| compound | symmetry | functional | result |
|---|---|---|---|
| monoclinic NaYVO$_{4}$F | C2/m, no. 12 | r2SCAN | hole effective mass at 8 degrees from the direction perpendicular to the ab plane 5.5 m0; effective hole mass parallel to b 11 m0; m* of holes at 8° from the a-axis 16 m0 |
| monoclinic CuH$_{4}$P$_{2}$O$_{6}$ | P2$_{1}$/c, no. 14 | r2SCAN | bulk/shear modulus ratio 1.78; speed of sound (longitudinal) 4.33 km/s; shear wave velocity 2.45 km/s; average sound speed v$_{avg}$ 2.73 km/s; Debye temperature θ$_{D}$ 370 K; theoretical minimum κ$_{L}$ 1.1 W/mK |